Simulation summary

rev-vdW-DF2//r²SCAN+rVV10 gives the etch step (*O)SiF3 + Cl2(g) → *OCl + SiClF3(g) (Cl2 breaking the last Si-O back bond; once the site has reacted with 2 HF) on amorphous-phase SiO2, θ(F) = 4.1 nm⁻² (one Si at the site coordinated before the step to F at 1.56, 1.57 and 1.57 Å and O at 1.60 Å, 1.45 nm² simulation cell) (remark: not checked against measurements; a better way to the gas may need less; one patch of a glass that a learned potential made; one site of one small amorphous model; the surface is metastable, as it has a lower form) a product desorption energy of 0.20 eV. rev-vdW-DF2//r²SCAN+rVV10 predicts that the etch step (*N)2(*NH)Si(CH3) + HF(g) + H2O(g) → (*N)2SiF(CH3)···*NH2 + H2O(g) (HF adding across the Si-N back bond (to *NH), with H2O as the proton's relay) on β-Si3N4(0001) with 6.0 NH2 and 6.0 NH per nm² (1.50 nm² cell) (remark: not checked against measurements; a better way to the gas may need less) has a desorption energy of the gas-phase product of 0.67 eV. HSE06-D3(BJ)//r²SCAN+rVV10 with a CCSD(T) cluster correction predicts that the etch step (*Si)3Si• + PF5(g) → (*Si)3SiF + PF4(g) (the dangling bond taking F from PF5) on Si(111) whose top-layer Si atoms each carry one F (in-plane supercell area: 1.15 nm2) (remark: not checked against measurements) has a product desorption energy of 0.17 eV.